{"compound": "ferroelectric LiNbO3", "space_group": "R3c", "system": "+1% uniaxial strain along [1-100], other dimensions held", "method": "PBE", "remark": "doubtful", "electron band mass [m_0]": 1.14}
{"compound": "Cu2ScAlO4", "space_group": "P-3m1, trigonal", "method": "SevenNet-l3i5 (machine-learned potential)", "Voigt–Reuss–Hill shear modulus [GPa]": 50.65, "polycrystalline Young's modulus (Hill) [GPa]": 136.4, "C11 [GPa]": 199.5, "C12 [GPa]": 83.97, "C13 [GPa]": 98.12, "C33 [GPa]": 465.8}
{"compound": "MgGe2Br6", "space_group": "P-3m1, trigonal", "system": "on the lattice of CdGe2Br6", "method": "HSE06", "theoretical direct gap E_g,dir [eV]": 3.126}
{"compound": "Mg2CdZn3O6", "space_group": "P3m1, trigonal", "system": "+1% biaxial strain in the (11-20) plane", "method": "PBE", "electron band mass [m_0]": 0.21}